1. NaSrP (space group R-3m): DFT-r2SCAN (remark: doubtful) hole conductivity effective mass (directional harmonic mean) 0.698 m0
2. MgZn6Se5Te2 (space group R3m): DFT-PBEsol (remark: doubtful: the gap is so narrow that the bands may be inverted) hole conductivity effective mass (directional harmonic mean) 0.280 m0
3. La3InS6 (space group R3): DFT-PBEsol hole conductivity effective mass (directional harmonic mean) 2.001 m0, modulus of rigidity (Hill average) 15.81 GPa, VRH-averaged elastic modulus E 43.60 GPa, C11 98.95 GPa, C12 66.83 GPa
4. Rb4H2O2BrCl (space group Pm): PBEsol+D3(BJ) (remark: doubtful) hole conductivity effective mass (directional harmonic mean) 3.233 m0
5. CdGeIn4O8 (space group R3m): DFT-r2SCAN hole conductivity effective mass (directional harmonic mean) 1.831 m0, modulus of rigidity (Hill average) 24.40 GPa, VRH-averaged elastic modulus E 68.31 GPa, C11 204.2 GPa, C12 114.5 GPa
6. FrYS2 (space group P6_3/mmc): DFT-PBEsol hole conductivity effective mass (directional harmonic mean) 0.567 m0, modulus of rigidity (Hill average) 26.53 GPa, VRH-averaged elastic modulus E 66.66 GPa, C11 79.59 GPa, C12 27.43 GPa
7. MgCd3Se3S (space group R3m): DFT-PBEsol hole conductivity effective mass (directional harmonic mean) 0.277 m0, Γ-point frequency of the computational cell's topmost phonon branch 318.2 cm-1, enthalpy of mixing ΔH_mix from the P-43m end members MgCd3S4 and MgCd3Se4 4.188 meV/atom, modulus of rigidity (Hill average) 15.67 GPa, VRH-averaged elastic modulus E 42.77 GPa, Poisson's ratio νH in the Hill approximation 0.365
8. ZrGeO4 (space group Cmmm): GAM hole conductivity effective mass (directional harmonic mean) 1.885 m0, modulus of rigidity (Hill average) 98.54 GPa, VRH-averaged elastic modulus E 250.8 GPa, Poisson's ratio νH in the Hill approximation 0.273, longitudinal sound speed in the polycrystalline material 7.599 km/s
9. GaClBrI (space group P2_1/m): rVV10 (remark: doubtful) hole conductivity effective mass (directional harmonic mean) 1.913 m0
10. LiN3 (space group I4/mcm): DFT-PBEsol hole conductivity effective mass (directional harmonic mean) 1.281 m0
11. SrThBr6 (space group R-3): DFT-PBEsol (remark: doubtful) hole conductivity effective mass (directional harmonic mean) 2.880 m0
12. Co2AsPO8 (space group P-1): vdW-DF3-opt1 (remark: doubtful) hole conductivity effective mass (directional harmonic mean) 4.228 m0